TlBi7V8O32 (space group P2)
functional: r2SCAN
formation energy: -2.06 eV per atom